Calculated properties

r2SCAN predicts that Rb2ZrCl2Br4 (space group C2/m) (+1% uniaxial strain along [010]) has a unit-cell edge length a of 12.55 Å, a cell length b of 7.617 Å, a c lattice constant of 6.241 Å, a density of 3.656 g/cm³, an average nearest-neighbor distance of 2.755 Å and a shortest center-to-vertex distance in the Br coordination polyhedron of 2.648 Å.